Calculated properties

ordinary Hf–O bond in the vicinity of the interface of amorphous HfO2 on amorphous In2O3, 2.0 Å into the amorphous HfO2 from interface 1, total charge 0, reaction: among the atoms of Hf-O + HF, a step that breaks O-H and forms O-H by HSE06 + transition-state theory with a kT/h prefactor (remark: one path at one site in one model; a more direct path may be much lower; an end point may not be fully relaxed; more than one step, with one saddle converged; not checked against measurements) → log10 of the zero-point-corrected forward rate per second (at 125 °C) 4.8, log10 of the zero-point-corrected forward rate per second (at 400 °C) 8.3, log10 of the zero-point-corrected reverse rate per second (at 125 °C) 10.9, log10 of the zero-point-corrected reverse rate per second (at 400 °C) 12.0